Simulation summary

4H-SiC, O_i–B_C center, 4H structure, charge state +1, at the carbon site coordinated by 4 silicon atoms at 1.89 Å
functional: r²SCAN
remark: such values missed their lab check
initial-state ΔEB(C 1s) w.r.t. perfect crystal (avg. of 3 atoms at r = 3.0 Å from defect center, lower-valued of 2 site types at this r): 0.37 eV
C 1s BE(defective) − BE(pristine), initial state only, 2-atom mean for the higher-valued of 2 kinds of site at 3.0 Å from the defect centre: 0.92 eV
C 1s binding energy shift from the defect-free crystal in the initial-state approximation, for one atom 3.1 Å from the defect centre (lower value of 2 site types at this distance): 0.38 eV
initial-state C 1s core-level shift (CLS, binding-energy scale) from pristine bulk for one atom in the shell 3.1 Å from the defect center, higher in value of the shell's 2 site classes: 0.48 eV
initial-state chemical shift of the C 1s binding energy with respect to the defect-free host, averaged over 4 atoms located 3.3 Å from the center of the defect: 0.33 eV
initial-state C 1s core-level binding energy shift relative to the pristine crystal for an atom 4.9 Å from the defect center: 0.47 eV

C (No. 227), H_i–Mg_C center, net charge -1 e
functional: r²SCAN
remark: such values missed their lab check
initial-state C 1s core-level binding energy shift relative to the pristine crystal for an atom 2.6 Å from the defect center (2nd highest value among 4 inequivalent site types at that distance): -0.68 eV
initial-state ΔEB(C 1s) w.r.t. perfect crystal (mean of 2 atoms at r = 2.6 Å from defect center, highest-valued of 4 site types at this r): -0.48 eV
initial-state chemical shift of the C 1s binding energy with respect to the defect-free host, averaged over 2 atoms located 2.7 Å from the center of the defect: -1.06 eV
C 1s binding energy shift from the defect-free crystal in the initial-state approximation, for one atom 2.9 Å from the defect centre (lower value of 2 site types at this distance): -0.72 eV
C 1s BE(defective) − BE(pristine), initial state only, 2-atom mean for the higher-valued of 2 kinds of site at 2.9 Å from the defect centre: -0.28 eV
initial-state C 1s core-level binding energy shift relative to the pristine crystal for an atom 3.0 Å from the defect center: -0.25 eV